Calculated properties

At the r2SCAN level, Mo5Ti (C2/m) shows a width of hyperbolic range of 0.00 eV and a mean interband ε2 from 800 to 2500 nm of 54.
At the r2SCAN level, PtGaSi (P4/nmm) shows a width of hyperbolic range of 0.00 eV and a mean interband ε2 from 800 to 2500 nm of 24.
According to r2SCAN, Pd3Ca2Si2 (C2/m) has a width of hyperbolic range of 0.25 eV and a mean interband ε2 from 800 to 2500 nm of 35.
At the r2SCAN level, Ba2Pd4SbAs3 (P-4m2) shows a width of hyperbolic range of 0.00 eV and a mean interband ε2 from 800 to 2500 nm of 30.
At the r2SCAN level, Sc3Ni8In (R3m) shows a width of hyperbolic range of 0.00 eV and a mean interband ε2 from 800 to 2500 nm of 48.
At the r2SCAN level, ZnIr2Co (R3m) shows a width of hyperbolic range of 0.00 eV and a mean interband ε2 from 800 to 2500 nm of 47.
At the r2SCAN level, Sn6Au2Pd (C2/m) shows a width of hyperbolic range of 0.00 eV and a mean interband ε2 from 800 to 2500 nm of 51.
At the r2SCAN level, PtRuWV (Pmmm) shows a width of hyperbolic range of 0.00 eV and a mean interband ε2 from 800 to 2500 nm of 31.
According to r2SCAN, Ir3MgSr2Sb4 (P-4m2) has a width of hyperbolic range of 0.00 eV and a mean interband ε2 from 800 to 2500 nm of 26.
At the r2SCAN level, Ga8PtSc2 (P4/mmm) shows a width of hyperbolic range of 0.00 eV and a mean interband ε2 from 800 to 2500 nm of 37.
At the r2SCAN level, Nb4GeC3 (P63/mmc) shows a width of hyperbolic range of 0.00 eV and a mean interband ε2 from 800 to 2500 nm of 40.
According to r2SCAN, Sr3Ir2As4 (C2/m) has a width of hyperbolic range of 0.00 eV and a mean interband ε2 from 800 to 2500 nm of 20.